Calculated properties

HSE gives a complex of a La atom occupying a Hf lattice site and a P atom occupying a Si lattice site (LaHf–PSi) in zircon-type hafnium silicate (charge -1, spin 1/2, about C1 symmetry, nucleus: O with 1 Si at 1.63 Å and 2 Hf at 2.11 to 2.26 Å, 3.21 Å from the atom with the most spin) (remark: this charge is never the stable one) a net p spin on the atom (in its PAW sphere) of 0.008 electrons.
HSE predicts that a complex of a W atom occupying a Hf lattice site and a vacancy on the O sublattice (WHf–VO) in monoclinic hafnium oxide (P2$_{1}$/c, monoclinic) (charge 0, spin 1, on the O site with 4 Hf at a mean 2.20 Å, about C1 symmetry, nucleus: O with 1 W at 2.16 Å and 3 Hf at 2.17 to 2.20 Å, 2.16 Å from the atom with the most spin) has a net p spin on the atom (in its PAW sphere) of 0.008 electrons.
HSE gives Ga on In's site next to Zn on In's site in bixbyite In2O3 (Ia-3) (charge 0, spin 1/2, on the In site with 6 O at a mean 2.18 Å and the In site with 6 O at a mean 2.19 Å, about C1 symmetry, nucleus: O with 4 In at 2.13 to 2.27 Å, 2.71 Å from the atom with the most spin) (remark: a lower, rearranged state exists) a net p spin on the atom (in its PAW sphere) of 0.053 electrons.
HSE predicts that a Co atom occupying a Si lattice site (CoSi) in disilicon dinitride oxide (Cmc2$_{1}$, orthorhombic) (charge 0, spin 5/2, about C1 symmetry, nucleus: O with 1 Si at 1.60 Å and 1 Co at 1.78 Å, 1.78 Å from the atom with the most spin) has a net p spin on the atom (in its PAW sphere) of 0.227 electrons.
HSE gives Be on C's site next to Ge on C's site in C (Fd-3m) (charge -1, spin 1/2, about C3v symmetry, nucleus: Be with 3 C at 1.61 Å and 1 Ge at 1.88 Å, part of the defect, 1.88 Å from the atom with the most spin) a net p spin on the atom (in its PAW sphere) of 0.134 electrons.
HSE predicts that a complex of a N atom occupying an O lattice site and an interstitial H atom (N$_\text{O}$–H$_\text{i}$) in theta-alumina (charge -1, spin 1/2, on the O site with 3 Al at a mean 1.83 Å, about Cs symmetry, nucleus: O with 4 Al at 1.84 to 2.00 Å, 2.38 Å from the atom with the most spin, mean of 2 alike) (remark: this charge is never the stable one) has a net p spin on the atom (in its PAW sphere) of 0.016 electrons.
HSE predicts that a Fe atom occupying an Al lattice site (FeAl) in aluminum nitride (charge +1, spin 2, about C3v symmetry, nucleus: N with 3 Al at 1.90 to 1.94 Å and 1 Fe at 1.91 Å, 1.91 Å from the atom with the most spin, mean of 3 alike) has a net p spin on the atom (in its PAW sphere) of 0.083 electrons.
HSE gives a complex of an Al atom occupying a Ti lattice site and a F atom occupying an O lattice site (AlTi–FO) in rutile (titanium dioxide) (charge +1, spin 1/2, about C1 symmetry, nucleus: O with 2 Ti at 1.87 to 2.03 Å and 1 Al at 1.93 Å, 2.66 Å from the atom with the most spin) a net p spin on the atom (in its PAW sphere) of 0.026 electrons.